Simulation summary

## BaAg2 (space group Cmmm, No. 65)
r²SCAN+rVV10 results
electronic density of states near the Fermi level (within about 0.4 eV): 0.421 states/eV per atom

## FePdSe4 (space group P21/c, No. 14)
DFT-HSE06 results
electronic density of states near the Fermi level (within about 0.4 eV): 0.473 states/eV per atom

## TaMo15 (space group Pm-3m)
DFT-PBEsol results
electronic density of states near the Fermi level (within about 0.4 eV): 0.598 states/eV per atom
isotropic shear modulus μ (Hill approximation): 123.9 GPa
isotropic Young's modulus in the Voigt–Reuss–Hill (VRH) scheme: 323.6 GPa
elastic stiffness constant C11: 481.6 GPa
elastic stiffness constant C12: 176.5 GPa
Voigt-Reuss-Hill Poisson ratio ν_VRH: 0.306

## Cr2Ti3Hf2N7 (space group R3m, No. 160)
r²SCAN+rVV10 results
electronic density of states near the Fermi level (within about 0.4 eV): 0.299 states/eV per atom
spin polarisation near the Fermi level: -21.49 %
maximum spin magnetic moment on a single atom: 2.388 μ_B